Simulation summary

the reaction CHCO* → CH* + CO* on Rh(111) | rev-vdW-DF2 (remark: not checked against measurements) | reaction energy for separately adsorbed reactants and products: -1.19 eV
reaction of adsorbed Al(CH3)3Cl with adsorbed MoO2Cl to form adsorbed Al(CH3)2Cl and MoO2(CH3)Cl on Mo(321) | optB88-vdW//rev-vdW-DF2 (remark: this method puts whole depositions too far uphill) | reaction energy for separately adsorbed reactants and products: -0.70 eV
the reaction Ta((CH3)3CN)(N(CH3)2)* → Ta(N(CH3)2)* + (CH3)3CN* on Al-terminated Al3Ta(110) | rev-vdW-DF2 (remark: this method puts whole depositions too far uphill) | reaction energy for separately adsorbed reactants and products: 1.04 eV
the reaction Al(CH3)2(Cp)* → Al(CH3)2* + (Cp)* on Al/Ni-terminated NiAl(110) | r2SCAN+rVV10//rev-vdW-DF2 (remark: this method puts whole depositions too far uphill) | reaction energy for separately adsorbed reactants and products: -0.17 eV
clean Si(001)-(2×1) apart from the reaction site, reaction H* + H* → H2(g) (recombinative desorption) at facing atoms of two dimer rows (Si-H and Ge-H), in-plane supercell area 2.36 nm² | RPBE//r2SCAN+rVV10 (remark: not checked against measurements; a bare dimer is flat rather than buckled in some state; a state with two lone dangling bonds may have a lower, spin-polarized form; its electronic state is in doubt) | ΔE_r to the adsorbed product state, prior to desorption: 1.62 eV
AlH3(N(CH3)3)(ads) → AlH3(ads) + N(CH3)3(ads) on CoAl(110) (Al/Co-terminated) | rev-vdW-DF2 (remark: this method puts whole depositions too far uphill) | reaction energy for separately adsorbed reactants and products: 0.28 eV
the reaction Ti(N(CH3)2)(NH2)* + H* → Ti(NH2)* + HN(CH3)2* on N/Ti-terminated TiN(100) | rev-vdW-DF2 (remark: this method puts whole depositions too far uphill) | reaction energy for separately adsorbed reactants and products: 1.10 eV
surface decomposition of SiHF2* to SiHF* + F* on the Si termination of CoSi2(111) | optB88-vdW//rev-vdW-DF2 (remark: not checked against measurements) | reaction energy for separately adsorbed reactants and products: 0.31 eV
clean Ru(0001) surface, reaction AlCl3 → AlCl2* + Cl*, in-plane cell area 1.01 nm² | optB88-vdW//r2SCAN+rVV10 (remark: not checked against measurements) | energy change of reaction from isolated reactants to adsorbed products: -2.46 eV
the reaction Al(C2H5)F2* → Al(C2H5)F* + F* on Al-terminated γ-TiAl(110) | r2SCAN+rVV10//rev-vdW-DF2 (remark: this method puts whole depositions too far uphill; the slab's lower magnetic state isn't used) | reaction energy for separately adsorbed reactants and products: 0.49 eV
elementary step CH3CCHCCH2* → CH2CCHCCH2* + H* at the Al/Rh-terminated (110) surface of RhAl | r2SCAN+rVV10//rev-vdW-DF2 (remark: not checked against measurements) | reaction energy for separately adsorbed reactants and products: -0.08 eV
(111)-oriented silicon in which every top surface atom carries one H atom, etch step (*Si)GeCl3 → *SiCl + GeCl2(g) (GeCl2 leaving), A_cell = 1.15 nm² | HSE06-D3(BJ)//r2SCAN+rVV10 (remark: not checked against measurements) | reaction energy (to the adsorbed products, before desorption): 0.48 eV